DFT results

## the reaction CH3O* → CH3* + O* on Al-terminated D023-ZrAl3(110)
harmonic transition-state theory on RPBE//rev-vdW-DF2 results
log10 of the forward rate coefficient in s⁻¹ at 200 °C: -0.7
log10 of the forward rate coefficient in s⁻¹ at 300 °C: 1.9
log10 of the forward rate coefficient in s⁻¹ at 400 °C: 3.7
log10 of the reverse rate constant in s⁻¹ at 300 °C, per site at unit coverages: -7.0

## reaction AlH3(N(CH3)3)* → AlH2(N(CH3)3)* + H* on Al/Ir-terminated IrAl(110) precovered with 15.6 Ir per nm², simulation cell of 1.02 nm² in the surface plane
harmonic transition-state theory on RPBE//rev-vdW-DF2 results
remark: a bond is so stretched that an adsorbate may be little more than its pieces; an adsorbed state may be short-lived; it may split as it lands; may be too fast, as any rise to the separated fragments isn't counted
log10 of the forward rate coefficient in s⁻¹ at 200 °C: 12.6
log10 of the forward rate coefficient in s⁻¹ at 300 °C: 12.6
log10 of the forward rate coefficient in s⁻¹ at 400 °C: 12.7

## SiCl3F* dissociation to SiCl3* + F* on the Ti5Si3(0001) surface exposing both Si and Ti
harmonic transition-state theory on rev-vdW-DF2 results
remark: this method missed its lab check on barriers; the program warned about an electronic state; the barrier may be too low, as DFT didn't follow the whole path
log10 of the forward rate coefficient in s⁻¹ at 200 °C: 8.6
log10 of the forward rate coefficient in s⁻¹ at 300 °C: 9.3
log10 of the forward rate coefficient in s⁻¹ at 400 °C: 9.8
log10 of the reverse rate constant in s⁻¹ at 300 °C, per site at unit coverages: -5.2
log10 of the reactive sticking probability at 300 °C: 0.0

## SiBr2CH3* → SiBrCH3* + Br* elementary reaction on Si-terminated ZrSi2 ((021) facet, axes c < a < b)
harmonic transition-state theory on optB88-vdW//rev-vdW-DF2 results
remark: the same calculation in rev-vdW-DF2 missed its lab check on barriers; the saddle has no imaginary mode on a rigid slab; further bonds break past the saddle
log10 of the forward rate coefficient in s⁻¹ at 200 °C: 9.4
log10 of the forward rate coefficient in s⁻¹ at 300 °C: 10.0
log10 of the forward rate coefficient in s⁻¹ at 400 °C: 10.4
log10 of the reverse rate constant in s⁻¹ at 300 °C, per site at unit coverages: 4.6

## surface reaction HCOOH* → HCO* + OH* on Rh(111) precovered with 1.9 (Cp)/nm², simulation cell of 1.57 nm² in the surface plane
harmonic transition-state theory on optB88-vdW//rev-vdW-DF2 results
remark: the same calculation in rev-vdW-DF2 missed its lab check on clean surfaces' barriers; an adsorbed state may be short-lived
log10 of the forward rate coefficient in s⁻¹ at 200 °C: 8.9
log10 of the forward rate coefficient in s⁻¹ at 300 °C: 9.5
log10 of the forward rate coefficient in s⁻¹ at 400 °C: 9.8

## Ir(CH2CHCH)* → Ir* + CH2CHCH* on the Ir(100) surface
harmonic transition-state theory on rev-vdW-DF2 results
remark: this method missed its lab check on barriers
log10 of the forward rate coefficient in s⁻¹ at 200 °C: 7.3
log10 of the forward rate coefficient in s⁻¹ at 300 °C: 8.3
log10 of the forward rate coefficient in s⁻¹ at 400 °C: 9.0
log10 of the reverse rate constant in s⁻¹ at 300 °C, per site at unit coverages: 7.1

## reaction Hf(N(CH3)2)(NH3)(Cp)* → Hf(NH3)(Cp)* + N(CH3)2* on Hf/N-terminated HfN(100)
harmonic transition-state theory on RPBE//rev-vdW-DF2 results
log10 of the forward rate coefficient in s⁻¹ at 200 °C: 4.7
log10 of the forward rate coefficient in s⁻¹ at 300 °C: 6.4
log10 of the forward rate coefficient in s⁻¹ at 400 °C: 7.6
log10 of the reverse rate constant in s⁻¹ at 300 °C, per site at unit coverages: 3.7

## reaction Ni(tmeda)Cl2* + Al(N(CH3)2)2* → Ni(tmeda)Cl* + Al(N(CH3)2)2Cl* on Al-terminated Ni2Al3(10-11), tmeda: tetramethylethylenediamine
harmonic transition-state theory on rev-vdW-DF2 results
remark: this method missed its lab check on barriers
lg(k_f/s⁻¹) at 200 °C, site-normalised, unit coverages: 8.8
lg(k_f/s⁻¹) at 300 °C, site-normalised, unit coverages: 9.7
lg(k_f/s⁻¹) at 400 °C, site-normalised, unit coverages: 10.4
log10 of the reverse rate constant in s⁻¹ at 300 °C, per site at unit coverages: 1.8

## reaction SiCl4* → SiCl3* + Cl* on Si-terminated PtSi(011) (axes b < a < c) precovered with 5.1 Cl per nm², simulation cell of 1.58 nm² in the surface plane
harmonic transition-state theory on rev-vdW-DF2 results
remark: this method missed its lab check on clean surfaces' barriers; the barrier may be too high, as the path starts above the reactants' lowest state; the layer rearranges into a higher form than its reference, and a lower one may exist
log10 of the forward rate coefficient in s⁻¹ at 200 °C: -8.2
log10 of the forward rate coefficient in s⁻¹ at 300 °C: -4.7
log10 of the forward rate coefficient in s⁻¹ at 400 °C: -2.2
decadic logarithm of the reactive sticking coefficient at 300 °C in the absence of blocking by the layer: -18.5

## the reaction SiH3Cl* → SiH2Cl* + H* on Si-terminated CoSi2(111) precovered with 1.3 iPr-amd per nm², 1.49 nm² cell, iPr-amd: N,N'-diisopropylacetamidinate
harmonic transition-state theory on optB88-vdW//rev-vdW-DF2 results
remark: the same calculation in rev-vdW-DF2 missed its lab check on clean surfaces' barriers; DFT didn't follow the whole path
log10 of the forward rate coefficient in s⁻¹ at 200 °C: 4.8
log10 of the forward rate coefficient in s⁻¹ at 300 °C: 6.0
log10 of the forward rate coefficient in s⁻¹ at 400 °C: 6.9
log10 of the reverse rate constant in s⁻¹ at 300 °C, per site at unit coverages: 0.5

## *Al(C2H5)F2 → *AlF2 + *C2H5 on the Al-terminated (100) facet of NiAl
harmonic transition-state theory on rev-vdW-DF2 results
remark: this method missed its lab check on barriers
log10 of the forward rate coefficient in s⁻¹ at 200 °C: 7.2
log10 of the forward rate coefficient in s⁻¹ at 300 °C: 8.1
log10 of the forward rate coefficient in s⁻¹ at 400 °C: 8.8
log10 of the reverse rate constant in s⁻¹ at 300 °C, per site at unit coverages: 8.0
log10 of the reactive sticking probability at 300 °C: 0.0

## bond scission in adsorbed Ni(CH2CHCH2) yielding Ni(CH2CHCH)* + H* on the Ni/Si termination of NiSi(010) (Miller indices for b < a < c)
harmonic transition-state theory on RPBE//rev-vdW-DF2 results
log10 of the forward rate coefficient in s⁻¹ at 200 °C: 4.2
log10 of the forward rate coefficient in s⁻¹ at 300 °C: 5.7
log10 of the forward rate coefficient in s⁻¹ at 400 °C: 6.7
log10 of the reverse rate constant in s⁻¹ at 300 °C, per site at unit coverages: 7.0

## reaction Al(N(CH3)2)2* → Al(N(CH3)2)* + N(CH3)2* on Al/Cu-terminated θ-CuAl2(101)
harmonic transition-state theory on rev-vdW-DF2 results
remark: this method missed its lab check on barriers; the surface itself rearranges
log10 of the forward rate coefficient in s⁻¹ at 200 °C: 9.3
log10 of the forward rate coefficient in s⁻¹ at 300 °C: 10.0
log10 of the forward rate coefficient in s⁻¹ at 400 °C: 10.5
log10 of the reverse rate constant in s⁻¹ at 300 °C, per site at unit coverages: 8.7

## reaction Ru(cyclo[C(CHCH3)CHCHCHCH])* → Ru* + cyclo[C(CHCH3)CHCHCHCH]* on Ru/Si-terminated CsCl-type RuSi(110) precovered with 12.3 Si per nm², simulation cell of 0.97 nm² in the surface plane
harmonic transition-state theory on optB88-vdW//rev-vdW-DF2 results
remark: the same calculation in rev-vdW-DF2 missed its lab check on clean surfaces' barriers; the surface itself rearranges
log10 of the forward rate coefficient in s⁻¹ at 200 °C: -1.8
log10 of the forward rate coefficient in s⁻¹ at 300 °C: 1.0
log10 of the forward rate coefficient in s⁻¹ at 400 °C: 3.0
log10 of the reverse rate constant in s⁻¹ at 300 °C, per site at unit coverages: 0.5

## the reaction Co(CH3CH(CH2)CH3)(tmeda)Cl* → Co(CH3C(CH2)CH3)(tmeda)Cl* + H* on Al/Co-terminated CoAl(110), tmeda: tetramethylethylenediamine
harmonic transition-state theory on rev-vdW-DF2 results
remark: this method missed its lab check on barriers; a bond is so stretched that an adsorbate may be little more than its pieces; the barrier may be far too high, as the path may not begin at the reactant's lowest pose
log10 of the forward rate coefficient in s⁻¹ at 200 °C: 6.2
log10 of the forward rate coefficient in s⁻¹ at 300 °C: 7.4
log10 of the forward rate coefficient in s⁻¹ at 400 °C: 8.3
log10 of the reverse rate constant in s⁻¹ at 300 °C, per site at unit coverages: 4.9

## SiH3Cl* → SiH3* + Cl* on Si-terminated NbSi2(10-12) with 9.1 Cl nm⁻² preadsorbed, simulation cell of 1.53 nm² in the surface plane
harmonic transition-state theory on RPBE//rev-vdW-DF2 results
remark: the surface itself rearranges; the layer rearranges into a lower form than its reference; an adsorbed state may be short-lived; the layer has a lower arrangement that the search missed; the barrier may be too high, as the path starts above the reactants' lowest state; counts from the reactant's rearranged layer; the top may be too high, as its layer is in a higher form than the reactant's; the search may have missed a lower arrangement of the layer; may include a further rebuilding of the surface; the reactant is unbound in this method, so this means little
log10 of the forward rate coefficient in s⁻¹ at 200 °C: -23.7
log10 of the forward rate coefficient in s⁻¹ at 300 °C: -17.7
log10 of the forward rate coefficient in s⁻¹ at 400 °C: -13.5

## SiHCl3* → SiHCl2* + Cl* on Br-precovered, Si-terminated tetragonal WSi2(112) (6.4 Br/nm²), simulation cell of 1.24 nm² in the surface plane
harmonic transition-state theory on optB88-vdW//rev-vdW-DF2 results
remark: the same calculation in rev-vdW-DF2 missed its lab check on clean surfaces' barriers; the surface itself rearranges; the layer has a lower arrangement that the search missed; the barrier may be too high, as the path starts above the reactants' lowest state; the layer rearranges into a higher form than its reference, and a lower one may exist
log10 of the forward rate coefficient in s⁻¹ at 200 °C: -9.7
log10 of the forward rate coefficient in s⁻¹ at 300 °C: -5.9
log10 of the forward rate coefficient in s⁻¹ at 400 °C: -3.3

## CH3Cl(a) → CH3(a) + Cl(a) on the Cu(111) facet
harmonic transition-state theory on optB88-vdW//rev-vdW-DF2 results
remark: the same calculation in rev-vdW-DF2 missed its lab check on barriers
log10 of the forward rate coefficient in s⁻¹ at 200 °C: 6.1
log10 of the forward rate coefficient in s⁻¹ at 300 °C: 7.4
log10 of the forward rate coefficient in s⁻¹ at 400 °C: 8.4
log10 of the reverse rate constant in s⁻¹ at 300 °C, per site at unit coverages: 1.6
log10 of the reactive sticking probability at 300 °C: -4.2

## the reaction MoO2Cl2* → MoO2Cl* + Cl* on Si-terminated Mo3Si(110) precovered with 14.8 H per nm², 1.35 nm² cell
harmonic transition-state theory on optB88-vdW//rev-vdW-DF2 results
remark: the same calculation in rev-vdW-DF2 missed its lab check on clean surfaces' barriers; the layer rearranges into a higher form than its reference, and a lower one may exist; an adsorbed state may be short-lived; may be too fast, as any rise to the separated fragments isn't counted
log10 of the forward rate coefficient in s⁻¹ at 200 °C: 7.7
log10 of the forward rate coefficient in s⁻¹ at 300 °C: 8.6
log10 of the forward rate coefficient in s⁻¹ at 400 °C: 9.3

## breakdown of MoO2(CH3)I already adsorbed on molybdenum (111) into MoO2I* and CH3*
harmonic transition-state theory on optB88-vdW//rev-vdW-DF2 results
remark: the same calculation in rev-vdW-DF2 missed its lab check on barriers
log10 of the forward rate coefficient in s⁻¹ at 200 °C: 13.0
log10 of the forward rate coefficient in s⁻¹ at 300 °C: 13.1
log10 of the forward rate coefficient in s⁻¹ at 400 °C: 13.1

## decomposition of adsorbed Mo(NH2)Cl5 to adsorbed MoCl5 and NH2 over the Mo/N-terminated (001) surface of β-Mo2N
harmonic transition-state theory on rev-vdW-DF2 results
remark: this method missed its lab check on barriers; the path may rise further; only an estimate, as no saddle converged; further bonds break past the saddle
log10 of the forward rate coefficient in s⁻¹ at 200 °C: 8.4
log10 of the forward rate coefficient in s⁻¹ at 300 °C: 9.1
log10 of the forward rate coefficient in s⁻¹ at 400 °C: 9.7
log10 of the reverse rate constant in s⁻¹ at 300 °C, per site at unit coverages: -11.1

## the reaction MoO(OH)Cl2* → MoOCl2* + OH* on Mo/Si-terminated tetragonal MoSi2(110)
harmonic transition-state theory on r2SCAN+rVV10//rev-vdW-DF2 results
remark: the same calculation in rev-vdW-DF2 missed its lab check on barriers
log10 of the forward rate coefficient in s⁻¹ at 200 °C: 4.8
log10 of the forward rate coefficient in s⁻¹ at 300 °C: 6.1
log10 of the forward rate coefficient in s⁻¹ at 400 °C: 7.0
log10 of the reverse rate constant in s⁻¹ at 300 °C, per site at unit coverages: 6.8

## surface reaction (CH3)2NNH2_ads → CH3N(CH2)NH2_ads + H_ads on Ru(0001) with 9.8 × 10¹⁴ cm⁻² of preadsorbed NH, simulation cell of 1.02 nm² in the surface plane
harmonic transition-state theory on optB88-vdW//rev-vdW-DF2 results
remark: the same calculation in rev-vdW-DF2 missed its lab check on clean surfaces' barriers; the layer rearranges into a higher form than its reference, and a lower one may exist; may be too fast, as any rise to the separated fragments isn't counted
log10 of the forward rate coefficient in s⁻¹ at 200 °C: 0.3
log10 of the forward rate coefficient in s⁻¹ at 300 °C: 2.2
log10 of the forward rate coefficient in s⁻¹ at 400 °C: 3.5
decadic logarithm of the reactive sticking coefficient at 300 °C in the absence of blocking by the layer: -8.1

## reaction Ru(chd)(CO)3* → Ru(cyclo[CH2CHCHCHCHCH])(CO)3* + H* on Al-terminated RuAl(100) precovered with 1.2 chd per nm², 1.61 nm² cell, chd: 1,3-cyclohexadiene
harmonic transition-state theory on optB88-vdW//rev-vdW-DF2 results
remark: the same calculation in rev-vdW-DF2 missed its lab check on clean surfaces' barriers; may be too fast, as any rise to the separated fragments isn't counted
log10 of the forward rate coefficient in s⁻¹ at 200 °C: 2.9
log10 of the forward rate coefficient in s⁻¹ at 300 °C: 4.8
log10 of the forward rate coefficient in s⁻¹ at 400 °C: 6.2

## splitting of adsorbed SiClF2 into adsorbed SiF2 and one chlorine adatom on the silicon-terminated (210) face of HfSi (axis lengths b < c < a)
harmonic transition-state theory on optB88-vdW//rev-vdW-DF2 results
remark: the same calculation in rev-vdW-DF2 missed its lab check on barriers
log10 of the forward rate coefficient in s⁻¹ at 200 °C: 12.2
log10 of the forward rate coefficient in s⁻¹ at 300 °C: 12.3
log10 of the forward rate coefficient in s⁻¹ at 400 °C: 12.4
log10 of the reverse rate constant in s⁻¹ at 300 °C, per site at unit coverages: 11.2

## the reaction SiH3Cl* → SiH2Cl* + H* on Si-terminated TaSi2(10-12) precovered with 15.7 F per nm², 1.53 nm² cell
harmonic transition-state theory on RPBE//rev-vdW-DF2 results
remark: the surface itself rearranges; the layer rearranges into a lower form than its reference; an adsorbed state may be short-lived; it may split as it lands; the layer has a lower arrangement that the search missed; counts from the reactant's rearranged layer; the top may be too high, as its layer is in a higher form than the reactant's; the search may have missed a lower arrangement of the layer; may include a further rebuilding of the surface; the saddle is mainly another motion than the bond's breaking; the reactant is unbound in this method, so this means little
log10 of the forward rate coefficient in s⁻¹ at 200 °C: -4.0
log10 of the forward rate coefficient in s⁻¹ at 300 °C: -1.5
log10 of the forward rate coefficient in s⁻¹ at 400 °C: 0.3

## the reaction SiH2Cl2* → SiHCl2* + H* on Co/Si-terminated CoSi(100) precovered with 0.6 iPr-dad per nm², 1.56 nm² cell, iPr-dad: 1,4-diisopropyl-1,4-diazabutadiene
harmonic transition-state theory on r2SCAN+rVV10//rev-vdW-DF2 results
remark: the same calculation in rev-vdW-DF2 missed its lab check on clean surfaces' barriers; the energy of spin polarization is rev-vdW-DF2's; an adsorbed state may be short-lived; the slab's lower magnetic state isn't used
log10 of the forward rate coefficient in s⁻¹ at 200 °C: 10.3
log10 of the forward rate coefficient in s⁻¹ at 300 °C: 10.8
log10 of the forward rate coefficient in s⁻¹ at 400 °C: 11.2

## decomposition of Rh(CH2CHCH2)(CO)2* to Rh(CO)2* + CH2CHCH2* on the (110) face of RhAl terminated by both aluminum and rhodium and carrying 15.8 Al adatoms per square nanometer, simulation cell of 1.01 nm² in the surface plane
harmonic transition-state theory on optB88-vdW//rev-vdW-DF2 results
remark: the same calculation in rev-vdW-DF2 missed its lab check on clean surfaces' barriers; the surface itself rearranges; DFT didn't follow the whole path; the saddle is mainly another motion than the bond's breaking; may be too fast, as any rise to the separated fragments isn't counted
log10 of the forward rate coefficient in s⁻¹ at 200 °C: 10.5
log10 of the forward rate coefficient in s⁻¹ at 300 °C: 11.0
log10 of the forward rate coefficient in s⁻¹ at 400 °C: 11.4
log10 of the reactive sticking probability at 300 °C: 0.0

## SiH3CH3* → SiH2CH3* + H* on the Si/Ti-terminated C54-TiSi2(131) surface (lattice parameters a < b < c)
harmonic transition-state theory on r2SCAN+rVV10//rev-vdW-DF2 results
remark: the same calculation in rev-vdW-DF2 missed its lab check on barriers
log10 of the forward rate coefficient in s⁻¹ at 200 °C: 12.4
log10 of the forward rate coefficient in s⁻¹ at 300 °C: 12.4
log10 of the forward rate coefficient in s⁻¹ at 400 °C: 12.5
log10 of the reverse rate constant in s⁻¹ at 300 °C, per site at unit coverages: 6.6
log10 of the reactive sticking probability at 300 °C: 0.0

## reaction IrCl(CO)3* → Ir(CO)3* + Cl* on Si-terminated IrSi(011) (axes b < a < c) precovered with 7.6 CH3 per nm², simulation cell of 1.57 nm² in the surface plane
harmonic transition-state theory on RPBE//rev-vdW-DF2 results
remark: an adsorbed state may be short-lived; the saddle has no imaginary mode on a rigid slab; the surface itself rearranges; the layer rearranges into a higher form than its reference, and a lower one may exist; may be too fast, as any rise to the separated fragments isn't counted; the reactant is unbound in this method, so this means little
log10 of the forward rate coefficient in s⁻¹ at 200 °C: -25.0
log10 of the forward rate coefficient in s⁻¹ at 300 °C: -19.1
log10 of the forward rate coefficient in s⁻¹ at 400 °C: -15.0